DFT results

* trigonal B2 N1 P1 (P3m1): GFN1-xTB (tight binding) m$_{e}$* 0.74 m_0
* trigonal N2 Si1 Zn1 (P3m1), -2% biaxial strain parallel to (0001): PBEsol+U m$_{e}$* 0.28 m_0
* B3 AlAs, P = 2 GPa: rVV10 m$_{e}$* 0.32 m_0 [observed: AlAs (F-43m) at ambient pressure: electron mass 0.71 m_e (density-of-states, X minimum)]
* cubic CdTe, +1.5% biaxial strain parallel to (001): RPBE m$_{e}$* 0.07 m_0 [observed: unstrained CdTe (F-43m): electron mass 0.11 m_e (density-of-states)]
* cristobalite-type BAsO$_{4}$: mBJ m$_{e}$* 1.00 m_0
* Na2LiSb (P63mc): mBJ m$_{e}$* 0.20 m_0
* orthorhombic In3 P2 Sb1 (Imm2): r²SCAN m$_{e}$* 0.05 m_0
* rock-salt BaSe (Fm-3m): GLLB-SC m$_{e}$* 0.42 m_0